initially bare β-Si3N4(10-10), after replacing 0.8 N per nm² by 3 Br each, 1.32 nm² cell by r2SCAN+rVV10 (remark: a rebuilt layer, which a real surface needn't reach) => highest occupied state of the slab's upper half relative to the vacuum level -6.37 eV, CBM of the slab's upper half vs. vacuum -2.97 eV
HfZrO4 (Pc), N on O's site next to Y on Zr's site, polar orthorhombic phase, Hf and Zr in alternate (001) planes, charge +2, on the O site with 2 Hf at 2.04 to 2.13 Å and 1 Zr at 2.17 Å, atom: N with 2 O at 1.47 to 1.48 Å and 2 Hf at 2.11 to 2.27 Å, part of the defect by HSE06 ΔSCF on r2SCAN geometries (remark: such values missed their lab check) => N 1s core-level binding energy shift relative to substitutional N on the O site in charge state -1 6.33 eV